1. an O vacancy with added S near the interface of amorphous HfO2 on amorphous In2O3, 0.6 Å into the amorphous In2O3 from interface 1: HSE06 (remark: one site in one model; a metastable level; the glass itself may hold the carrier; includes a wider rearrangement of the stack; its depth differs with its charge; this method missed its lab check) +1/0 CTL referenced to the VBM of amorphous In2O3 1.12 eV